DFT results

monoclinic In5GaN6 (No. 6) by PET-OMat-S (machine-learned potential) → lowest q = 0 optical phonon frequency ν_opt (minus sign if imaginary) 73.43 cm-1
SnS2, sheet, +2% uniaxial strain along a shortest lattice vector by PBEsol0 → calculated direct gap E_g,dir 3.361 eV
hexagonal AlBN2 (No. 187) by HSE06 → calculated VBM–CBM gap 4.33 eV
Mn5Si3 (P63/mcm), +2% uniaxial strain along [11-20], other dimensions held by MACE-MPA-0 (machine-learned potential) → E_strain 3.591 meV atom⁻¹, axial stress under uniaxial loading (tensile positive) 4.679 GPa
A-type scandium oxide by PET-OMat-S+D3(BJ) (machine-learned potential) (remark: doubtful: the cell is unstable against strain in DFT) → elastic stiffness coefficient c44 92.83 GPa
monoclinic BiSbSe3 (No. 8) by PBE+D3 → volume 28.4 Å³ per atom
trigonal SnPbSi (No. 156) by PBE → density of states within about 0.2 eV of the Fermi energy 0.250 states/eV per atom
monoclinic MnHg2Te3 (No. 8), +1.5% [010]/[001] shear strain by LDA (remark: doubtful: the gap is so narrow that the bands may be crossed or inverted) → calculated VBM–CBM gap 0.10 eV